crystal & space group & method & net spin moment [μ_B/atom] \\
\hline
Hf2GaSbTe2 & No. 115 & r2SCAN+rVV10 & 0.00 \\
Y(CO3)F & P-6m2 & r2SCAN & 0.00 \\
K2ZrF6 & P-62m & r2SCAN+rVV10 & 0.00 \\
ZrBa2SeS3 & No. 71 & r2SCAN+rVV10 & 0.00 \\
Bi2CdSe & No. 194 & r2SCAN+rVV10 & 0.00 \\
ZnCuLa6 & No. 123 & PBEsol & 0.00 \\
GeNb3Se3 & No. 176 & PBEsol & 0.00 \\
AlPBr4Cl4 & No. 115 & r2SCAN & 0.00 \\
InLiI & No. 139 & r2SCAN & 0.00 \\
NiSiSe & No. 29 & PBEsol & 0.00 \\
Ti3Mg2B2O4 & No. 166 & r2SCAN & 0.00 \\
Be2BC & No. 164 & r2SCAN & 0.00 \\
SnLiRbO2 & No. 12 & vdW-DF-cx & 0.00 \\
SnSr2Se3 & No. 44 & r2SCAN+rVV10 & 0.00 \\
KSCl6 & No. 166 & r2SCAN & 0.00 \\
TaHfSe & No. 129 & r2SCAN+rVV10 & 0.00 \\
sodium tantalate & No. 148 & r2SCAN & 0.00 \\
ZnCs2SiTe4 & No. 121 & r2SCAN+rVV10 & 0.00 \\
huntite-type yttrium gallium borate & - & r2SCAN & 0.00 \\
Nb2CSb2 & No. 164 & r2SCAN+rVV10 & 0.00 \\
InPt2Sb & No. 51 & r2SCAN & 0.00 \\
Li2HgCl4 & I-42m & LDA & 0.00 \\
lithium orthoniobate & No. 186 & r2SCAN+rVV10 & 0.00 \\
SrPdS & Cmcm & r2SCAN & 0.00 \\